Calculated properties

PBEsol gives ZnCdSe2 (space group Cm) (at 1 GPa) (remark: without LO-TO splitting) a maximum zone-center phonon frequency (no LO-TO splitting) of 221 1/cm.
r²SCAN gives tetragonal LiAg3I4 (space group I-42m) (+3% equibiaxial strain in (001)) a low-frequency dielectric constant of 6.2.
PET-OMat-S (machine-learned potential) predicts that NiS2 (space group Pnnm) has a lowest q = 0 optical phonon frequency ν_opt (minus sign if imaginary) of 114.4 1/cm.
r²SCAN gives tetragonal Li2In (space group I4/mmm) (in the Mg2In lattice) an average nearest-neighbor distance of 3.000 Å and an average nearest-neighbor distance at the 12-coordinate Li site of 3.250 Å.
PBE0 predicts that orthorhombic CsLiAg2Br4 (space group I222) has a max. Γ phonon freq. (computed cell) of 289.2 1/cm.
SCAN+rVV10 predicts that K2HOCl (space group P21/m) (+2% uniaxial strain along [001]) has a calculated minimum vertical band gap of 4.304 eV.
PET-OMat-S+D3(BJ) (machine-learned potential) predicts that CaTc2O8 (space group P-3m1) has a volume of 15.5 A^3/atom.
r²SCAN gives monoclinic Sb2SO6 (space group C2/c) a low-frequency dielectric constant of 11.6.
r²SCAN gives rhombohedral Ni5AuSn6 (space group R-3) (at p = 8 GPa) a volume of 16.9 A^3/atom.
LDA gives rhombohedral Sc2SnSe (space group R-3m) a density of states within about 0.2 eV of the Fermi energy of 0.692 states/eV per atom and a mean Fermi speed of 3.002 10⁵ m/s.
PBEsol predicts that monoclinic Hf2NbVN2 (space group Pm) (remark: without LO-TO splitting) has a maximum zone-center phonon frequency (no LO-TO splitting) of 592 1/cm.
HSE06 predicts that cubic ScRhNiIn (space group F-43m) has a volume of 15.9 A^3/atom.
PBEsol gives tetragonal BaRhGa3 (space group I4mm) an E_f of -0.51 eV atom⁻¹.
PET-OMAD-S (machine-learned potential) predicts that tetragonal CuGa3Sb2Te2 (space group P-4m2) has a lowest q = 0 optical phonon frequency ν_opt (minus sign if imaginary) of 46.60 1/cm.
MACE-MPA-0 (machine-learned potential) predicts that tetragonal Zr4GeSi (space group I422) (-1.5% equibiaxial strain in (100)) (remark: without LO-TO splitting) has a maximum zone-center phonon frequency (no LO-TO splitting) of 240 1/cm.
MS2 gives ThCr2Si2-type SrRh2As2 (uniaxial strain ε = +1.2% along [001]) a density of states within about 0.2 eV of the Fermi energy of 0.429 states/eV per atom, a total energy per atom referenced to zero strain of 0.695 meV atom⁻¹ and a uniaxial stress σ (positive in tension) of 0.833 GPa.
DD-PBE0 gives monoclinic NaLiSrBr4 (space group Cm) a calculated E_gap of 7.03 eV.
SOGGA predicts that rhombohedral Zr2AuC (space group R-3m) has a density of states within about 0.2 eV of the Fermi energy of 0.875 states/eV per atom and a mean Fermi speed of 2.858 10⁵ m/s.
r²SCAN gives rhombohedral Cd3Hg2SeTe4 (space group R3m) (-2.4% biaxial strain parallel to (10-10), zero out-of-plane strain) a calculated minimum vertical band gap of 0.284 eV.
r²SCAN gives tetragonal RbNaH2Cl4 (space group I422) an E_f of -1.34 eV atom⁻¹.
HSE06 gives tetragonal SrCu2O2 (space group I4_1/amd) a calculated E_gap of 3.21 eV. Experiment gives it a band gap of 3.3 eV (298 K).
HSE06 predicts that hexagonal Ta3In3Al2 (space group P-62m) has an elastic stiffness c33 of 261.3 GPa, an elastic stiffness c44 of 88.90 GPa, a Poisson's ratio ν_H in the Hill approximation of 0.331, a v_L (polycrystal) of 4.343 km/s, a polycrystalline transverse sound velocity of 2.182 km/s and a Debye temperature from elastic constants of 274.8 K.
r²SCAN predicts that orthorhombic BaAg2AlS4 (space group I222) has a density of states within about 0.2 eV of the Fermi energy of 0.362 states/eV per atom.
PET-OMat-S (machine-learned potential) predicts that tetragonal GaAl2BN4 (space group I-4) (at p = 8 GPa) has a volume of 9.3 A^3/atom.
r²SCAN+D4 predicts that tetragonal Ga2SiS (space group I-42d) (uniaxial ε_[100] = +2%, ε_⊥ = 0) has a lowest q = 0 optical phonon frequency ν_opt (minus sign if imaginary) of 84.01 1/cm, an average electronic part of the relative permittivity of 10.26 and a n_avg (long-wavelength limit, mean over directions) of 3.203.
SevenNet-0 (machine-learned potential) gives orthorhombic IrAsTe (space group Pmn2_1) (+1% equibiaxial strain in (100)) a lowest q = 0 optical phonon frequency ν_opt (minus sign if imaginary) of 51.08 1/cm.
MACE-MPA-0 (machine-learned potential) predicts that monoclinic Ag6Al (space group C2/m) has an isotropic shear modulus μ (Hill approximation) of 22.54 GPa, an E_VRH of 62.02 GPa, a Poisson's ratio ν_H in the Hill approximation of 0.376, a v_L (polycrystal) of 3.526 km/s, a polycrystalline transverse sound velocity of 1.573 km/s and a Debye temperature from elastic constants of 203.3 K.
LDA predicts that monoclinic Cs2HfCl4Br2 (space group C2/m) has a calculated minimum vertical band gap of 3.571 eV.
WC predicts that rhombohedral K3Cu3P2 (space group R-3m) (at p = 4 GPa) (remark: without LO-TO splitting) has a maximum zone-center phonon frequency (no LO-TO splitting) of 413 1/cm.
TM gives Sc4PSe3 (space group Pm-3m) (remark: doubtful) a density of states within about 0.2 eV of the Fermi energy of 0.472 states/eV per atom.
AK13 gives monoclinic Ba2Ag2O3 (space group C2/m) (remark: doubtful) a hole effective mass m_h* harmonically averaged over directions of 2.131 m_e.
HSE06 predicts that Mg2Cd2ZnS5 (space group Imm2) has a calculated minimum vertical band gap of 3.097 eV.